{"formula": "bixbyite yttrium oxide", "case": "aluminum atom occupying an yttrium lattice site (AlY), lowest-energy configuration for each charge state", "xc": "DD-r2SCAN", "remark": "the supercell may bias an open shell's anisotropy; unreliable, as a carrier is only weakly bound; not checked against measurements", "lowest eigenvalue of the elastic dipole tensor in charge state -1, with the Fermi level at the VBM (positive for lattice expansion) [eV]": -12.8, "intermediate principal double-force moment of the defect (elastic dipole, positive = expansive), charge -1, Fermi level at the top of the valence band [eV]": -9.6, "maximum eigenvalue of the elastic dipole tensor Pij for q = -1 and EF = E_VBM (positive = expansive) [eV]": -6.6}
{"formula": "amorphous mixed oxide of indium, gallium and zinc in the atomic proportions 3:2:1", "case": "O atom (bonded to 2 In and 1 Ga; 3.44 Å from the defect) at interstitial H (charge -1; as a hydroxyl; nearest metals In at 2.6 Å, In at 2.7 Å, In at 2.9 Å, In at 2.9 Å and Ga at 3.2 Å)", "xc": "LAK on r2SCAN geometries", "remark": "such values missed their lab check; a learned potential made the glass; it may ionize in a larger cell; metals trap two of the electrons, and in HSE06 such forms are almost never as stable as charge +1", "¹⁷O NMR quadrupolar coupling parameter C_Q [MHz]": 4.43}
{"formula": "benzotriazole adsorbed on TiN(111), with a full layer of O in the places of the next N, and H on one O in three", "case": "intact molecule, surface coverage 1.08 nm^-2", "xc": "vdW-DF2", "remark": "not checked against measurements; an idealized termination", "binding energy to the surface (negative if bound) [eV]": -0.88}
{"formula": "gaseous PtOCl", "case": "name: chlorooxoplatinum", "xc": "binary-encounter-Bethe (BEB) theory on Hartree-Fock orbitals with an ωB97M-V threshold", "remark": "not checked against measurements; its ionization threshold is unsure; Hartree-Fock's electronic state may differ from DFT's; a ground state's spin is unsure; spin-contaminated", "total electron-impact ionization cross section at 12 eV [Å²]": 0.183, "total electron-impact ionization cross section at 15 eV [Å²]": 1.03, "total electron-impact ionization cross section at 20 eV [Å²]": 3.04, "total electron-impact ionization cross section at 30 eV [Å²]": 5.95, "total electron-impact ionization cross section at 50 eV [Å²]": 8.50, "total electron-impact ionization cross section at 70 eV [Å²]": 9.18}
{"formula": "gas-phase dissociative electron attachment e⁻ + (CH2SiCl2)2 → C2H3Cl4Si2 (SMILES Cl[Si]1(Cl)[CH][Si](Cl)(Cl)C1) + H⁻", "case": "parent molecule: 1,1,3,3-tetrachloro-1,3-disilacyclobutane", "xc": "r2SCAN-D4//ωB97X-D3(BJ)", "remark": "not checked against measurements", "minimum energy thermochemically required for the reaction at 0 K [eV]": 3.36}
{"formula": "wurtzite GaN", "sg": "P63mc", "case": "interstitial O, charge 0, atom: O with 1 N at 1.46 Å and 2 Ga at 1.81 to 1.95 Å, part of the defect", "xc": "PBEsol ΔSCF on r2SCAN geometries", "remark": "such values missed their lab check", "O 1s BE shift referenced to the oxygen-on-nitrogen defect with charge +1 [eV]": -0.62}
{"formula": "wurtzite Al0.67Sc0.33N with Ge on 18.8% of the cation sites and compensating vacancies on 6.25% of the cation sites", "case": "stress-free, one quasi-random Al20Sc16Ge9N48 cell, uniform polarization reversal through the layered hexagonal structure", "xc": "r2SCAN", "remark": "not checked against measurements", "barrier height for polarization switching [meV per formula unit]": 131.7, "end-point energy difference of the switching path (final minus initial) at fixed dopant arrangement [meV per formula unit]": 5.6, "Ps along c (ΔP/2) [μC/cm²]": 103.4}
{"formula": "Pb-doped monoclinic Hf0.5Zr0.5O2 (P21/c) with Pb on 6.25% of cation sites and charge-compensating vacancies on 3.12% of O sites", "case": "zero stress, one Hf15Zr15Pb2O62 special quasirandom structure (SQS)", "xc": "r2SCAN+rVV10", "mean Born dynamical charge of Pb [e]": 3.34, "mean Born dynamical charge of Hf [e]": 5.20, "mean Born dynamical charge of Zr [e]": 5.26, "mean Born dynamical charge of O [e]": -2.64}